First-principles data

compound  space group  case  functional  remark  result
CsRb4I5  Immm  Se on the I site (site 1 of 3), 1 out of 15  DFT (r2SCAN)  -  total magnetic moment per cell 1 μB
ilmenite NiTiO3  R-3  W on the Ti site, 1 out of 8  PBEsol+U  not the ground state; doubtful  total magnetic moment per cell 14 μB; largest local spin magnetic moment μ_spin 1.742 μB
RbNa2AuO2  Pnnm  Pb on the Na site, 1 out of 16  GAM  -  total magnetic moment per cell 0.999 μB; largest local spin magnetic moment μ_spin 0.202 μB
ε-Fe5Al8  -  Au on the Al site (12-fold site), 1 out of 16  DFT (PBEsol)  doubtful  total magnetic moment per cell 15.27 μB
BaH5O3Br  P4/nmm  S on the Br site, 1 out of 4  r2SCAN+D3(BJ)  -  total magnetic moment per cell 1 μB
YSiTe3  P-31m  Sb on the Te site, 1 out of 18  rVV10  doubtful  total magnetic moment per cell 0.260 μB; largest local spin magnetic moment μ_spin 0.049 μB
LiNi2IO6  R3  neutral vacancy on the O sublattice (4-fold site), supercell size: 40 atoms  mTASK  -  total magnetic moment per cell 0.000 μB; largest local spin magnetic moment μ_spin 1.656 μB
zincblende CdTe  -  Nb on the Cd site, 6.25% Nb substitution  DFT (LDA)  doubtful: the moment doesn't fit the electron count, so bands are partly filled on this k-mesh  total magnetic moment per cell 2.749 μB; largest local spin magnetic moment μ_spin 1.524 μB